- methylated a-SiO2 (SiOCH model) with 2.8 Si-CH3 and 1.4 OH per nm², full inhibitor layer of phenol (bound by phenol → C6H5O* + H*, opening a bond of the surface), lateral cell area 1.45 nm², 3.4 molecules per square nanometre: r²SCAN+rVV10 (remark: one patch of a glass that a learned potential made; the slab may have a lower form; this layer may not form) top of the occupied states of the slab on the absolute (vacuum) energy scale -5.81 eV, lowest unoccupied level of the slab relative to vacuum -1.61 eV
- Si(100) 2×1 with both atoms of every dimer bearing one H, and Br in place of 0.8 H per nm², surface area of 1.18 nm² per cell: HSE06//r²SCAN+rVV10 (remark: r2SCAN+rVV10 missed its lab check on level shifts) energy of the slab's highest occupied electronic state, with the vacuum level at zero -5.68 eV, LUMO energy of the slab with respect to the vacuum level -3.82 eV
- clean (110) GaP, reaction GaCH3(g) → GaCH3* (adsorption of a growth species), in-plane supercell area of 1.25 nm²: r²SCAN+rVV10 (remark: its k-points omit Γ, so the gap may be too wide) highest occupied level of the slab (before adsorption, relative to vacuum) -5.79 eV, lowest unoccupied level of the slab (before adsorption, relative to vacuum) -3.92 eV, highest occupied level of the slab (with the molecule adsorbed, relative to vacuum) -5.42 eV, lowest unoccupied level of the slab (with the molecule adsorbed, relative to vacuum) -3.61 eV
- non-crystalline HfO2 with 6.7 surface OH groups per square nanometer, full inhibitor layer of methoxytrimethylsilane (bound by SiMe3(OMe) + H* → SiC3H9* + CH4O), lateral cell area 1.19 nm², 2.5 molecules per square nanometre: r²SCAN+rVV10 (remark: one patch of a glass that a learned potential made) top of the occupied states of the slab on the absolute (vacuum) energy scale -5.55 eV, lowest unoccupied level of the slab relative to vacuum -1.17 eV
- amorphous Si3N4 with 4.3 NH2 and 4.3 NH per nm², etch step (*N)Si(OH)3 + H2O(g) → *NH + Si(OH)4(g) (H2O breaking the last Si-N back bond; once the site has reacted with 2 H2O), at the Si that starts bonded to O at 1.62, O at 1.64, O at 1.64 and N at 1.75 Å, whose 1.75 Å bond breaks, 1.16 nm² cell: r²SCAN+rVV10 (remark: its edge-sharing tetrahedra may be unusually reactive; one patch of a glass that a learned potential made; one site of one small amorphous model; the surface is metastable, as it has a lower form) top of the slab's occupied states relative to vacuum at the end of the step, with any evolved gas removed -4.65 eV, slab LUMO energy vs. vacuum after reaction, with any gas-phase product removed -0.78 eV, post-reaction outward dipole of the simulation cell minus that of the pre-reaction surface (any gas-phase product excluded) 0.43 e Å
- dimerized Ge(100)-(2×1) with one terminal Ge-H bond per dimer atom, etch step (*Ge)2(*GeH)GeH + CF2(g) → (*Ge)(*GeH)GeH-CF2-*Ge (CF2 inserting into the Ge-Ge back bond), simulation cell of 1.28 nm²: r²SCAN+rVV10 (remark: its k-points omit Γ, so the gap may be too wide) highest occupied orbital energy of the initial slab on the absolute vacuum scale -4.93 eV, lowest unoccupied level of the slab relative to the vacuum level before reaction -3.54 eV
- bare AlN(0001) with a (2×2) Al adatom reconstruction, reaction NH3(g) → NH2* + H* (dissociative adsorption; NH2 goes to the Al rest atom and H to the Al adatom) at an adatom and the nearest rest atom (bare Al and bare Al), in-plane supercell area of 1.00 nm²: r²SCAN+rVV10 (remark: its k-points omit Γ, so the gap may be too wide) top of the slab's occupied states referenced to vacuum before the step -4.51 eV, slab LUMO energy relative to vacuum before the reaction step -3.00 eV
- NH2/OH/NH-terminated a-Si2N2O (1.7, 3.4 and 3.4 groups/nm², respectively), etch step (*NH)2(*O)Si(OH) + HCl(g) → (*NH)2(*O)SiCl + H2O(g) (HCl replacing OH), at the Si atom initially bonded to two O (1.62, 1.66 Å) and two N (1.70, 1.73 Å), 1.62 Å bond cleaved, 1.18 nm² surface cell: r²SCAN+rVV10 (remark: its edge-sharing tetrahedra may be unusually reactive; one patch of a glass that a learned potential made; one site of one small amorphous model; the surface is metastable, as it has a lower form) top of the slab's occupied states relative to vacuum at the end of the step, with any evolved gas removed -5.56 eV, slab LUMO energy vs. vacuum after reaction, with any gas-phase product removed -1.13 eV, post-reaction outward dipole of the simulation cell minus that of the pre-reaction surface (any gas-phase product excluded) 0.01 e Å
- hydroxylated anatase TiO2(001), with 4.7 terminal OH per nm², after replacing 4.7 OH per nm² by F, 1.28 nm² cell: r²SCAN+rVV10 energy of the slab's highest occupied electronic state, with the vacuum level at zero -8.94 eV, LUMO energy of the slab with respect to the vacuum level -6.09 eV
- hydroxylated β-Ga2O3(010), with 5.8 terminal OH and 5.8 bridging OH per nm², etch step *Ga + *OH + HF(g) → *Ga-F + H2O(g) (HF turning OH into H2O), 1.37 nm² cell: r²SCAN+rVV10 top of the slab's occupied states relative to vacuum at the end of the step, with any evolved gas removed -7.27 eV, slab LUMO energy vs. vacuum after reaction, with any gas-phase product removed -3.90 eV, post-reaction outward dipole of the simulation cell minus that of the pre-reaction surface (any gas-phase product excluded) -0.29 e Å
- Si0.5Ge0.5(100)-(2×1) with one H per dimer atom, after Cl substitution of 0.8 H per nm², surface area of 1.23 nm² per cell: r²SCAN+rVV10 (remark: one random arrangement of the alloy; this method missed its lab check on level shifts) energy of the slab's highest occupied electronic state, with the vacuum level at zero -5.23 eV, LUMO energy of the slab with respect to the vacuum level -3.78 eV
- non-crystalline Al2O3 with 7.2 surface OH groups per square nanometer, inhibitor layer of chlorotrimethylsilane (bound by SiMe3Cl + H* → SiC3H9* + HCl), lateral cell area 1.11 nm², 0.9 molecules per square nanometre: r²SCAN+rVV10 (remark: one patch of a glass that a learned potential made; the slab has a lower form) top of the occupied states of the slab on the absolute (vacuum) energy scale -6.50 eV, lowest unoccupied level of the slab relative to vacuum -2.16 eV
- initially clean wurtzite ZnO (10-10) with 1.5 O per nm² replaced by F at 2 F per O, surface area of 1.34 nm² per cell: r²SCAN+rVV10 energy of the slab's highest occupied electronic state, with the vacuum level at zero -6.36 eV, LUMO energy of the slab with respect to the vacuum level -5.07 eV
- SiC (4H polytype, (0001) surface, one OH on every top Si), etch step (*C)3Si(OH) + H2O(g) → (*C)2Si(OH)2 + *CH (H2O breaking the Si-C back bond), simulation cell of 0.98 nm²: r²SCAN+rVV10 (remark: on the hexagonally stacked one of this polytype's two terraces) highest occupied orbital energy of the initial slab on the absolute vacuum scale -5.79 eV, lowest unoccupied level of the slab relative to the vacuum level before reaction -3.01 eV, Δμz per cell (surface with adsorbed products − initial surface, z pointing out of the surface) -0.01 e Å